DFT results

When Hf3Si3N8 (Pm) is calculated with GLLB-SC, the CBM effective mass is 0.54 mₑ. We ran GGA-PBEsol on berthierite (FeSb2S4) (Pnma) (remark: doubtful: the gap is so narrow that the bands may be crossed or inverted) and found that its computed band gap is 0.11 eV. When rutile titania (uniaxially strained by -2.4% along [001]) is calculated with PBE+U (remark: doubtful), the CBM effective mass is 0.86 mₑ. Measurements on unstrained TiO2 (anatase, I41/amd) find an electron mass of 1 m_e (approximate). We ran rSCAN on Sr2HfNbO6 (P4/mmm) and found that its near-Fermi-level density of states (DOS, window half-width ≈ 0.2 eV) is 0.254 states/eV per atom. When Pb2HfZrO6 (I4/m) is calculated with SevenNet-0 (machine-learned potential) (remark: without LO-TO splitting), the top zone-centre optical mode is 767 cm⁻¹. When ordered GeS<sub>0.5</sub>Te<sub>0.5</sub> (Pm) (-1% biaxial strain parallel to (001)) is calculated with r²SCAN+rVV10, the computed band gap is 0.00 eV. When CdZrO<sub>2</sub>Br<sub>2</sub> (P4mm) is calculated with r²SCAN+rVV10, the CBM effective mass is 0.42 mₑ. We ran rSCAN on a two-dimensional structure of hafnium nitride iodide (+2% in-plane biaxial strain) and found that its electron affinity is 4.12 eV. When GeGa (I-4m2) is calculated with GGA-PBE, the near-Fermi-level density of states (DOS, window half-width ≈ 0.2 eV) is 0.472 states/eV per atom and the average Fermi velocity is 10.78 10⁵ m/s. When ordered Ge<sub>0.5</sub>Si<sub>2.5</sub>N<sub>4</sub> (I-4) is calculated with PBE+rVV10L, the ΔE<sub>f</sub> is -0.92 eV/atom. We ran PET-OMAD-S (machine-learned potential) on TaVS5 (Pm) (remark: without LO-TO splitting) and found that its top zone-centre optical mode is 424 cm⁻¹. When LiCu<sub>2</sub> (P6/mmm) is calculated with PET-OMat-S (machine-learned potential), the average volume per atom is 12.7 Å3/atom.